r²SCAN predicts that Ga3AlPAs3 (space group R3m) has a cell volume per atom of 22 Å3/atom.